Calculated properties

When tetragonal barium gold germanide BaAuGe3 (#107) is calculated with r2SCAN+rVV10, the volume is 22.4 Å³ per atom.

We ran r2SCAN+rVV10 on the (0001) surface of Ti4CH3 (R-3m) and found that its surface energy is 1.69 J/m².

We ran DFT-r2SCAN on CsAuF6 (R-3m) and found that its electronic permittivity by r2SCAN is 2.32.

We ran DFT-r2SCAN on tetragonal Zn2ThSi4O12 (#125) and found that its density is 5.09 g/cm³, its energy above competing phases is 50 meV/atom and its cohesive energy is 6.13 eV/atom.

When the (001) surface of ThNI (P4/nmm) is calculated with r2SCAN+rVV10, the semilocal ionisation energy is 6.20 eV and the semilocal electron affinity is 3.12 eV.

We ran evGW0 on calcite calcium carbonate (#167) and found that its calculated band gap is 9.25 eV.

We ran a learned potential, on slabs that it relaxed and DFT didn't on cubic hafnium(IV) nitride and found that its mean surface energy of the equilibrium shape, from slabs that a learned potential relaxed and DFT didn't is 2.60 J/m², its share of the equilibrium shape on its main form of face, from slabs that a learned potential relaxed and DFT didn't is 79 %, its flatness of the equilibrium shape, from slabs that a learned potential relaxed and DFT didn't is 1, its elongation of the equilibrium shape, from slabs that a learned potential relaxed and DFT didn't is 1 and its sphericity of the equilibrium shape, from slabs that a learned potential relaxed and DFT didn't is 0.98.

We ran DFT-HSE06 on orthorhombic CuAlSeS (#24) and found that its calculated least direct gap is 2.66 eV.